Sn1 Te2 Zn1 (Cm) by DFT-PBEsol -> incompressibility 46 GPa
MnFe2Ni3 (P4/mmm) by PET-OMat-S (machine-learned potential) -> incompressibility 153 GPa